First-principles data

OH on non-crystalline HfO₂ with 6.7 F per nm² (molecular adsorption, coverage 0.84 nm⁻²) was studied in r2SCAN+rVV10 (remark: one small patch, and a learned potential made the glass; the surface is metastable, as it has a lower form; a bond of the surface opens), where its shortest bond from adsorbate O to surface Hf equals 2.15 Å and its largest change in O-H bond length on adsorption equals -0.012 Å.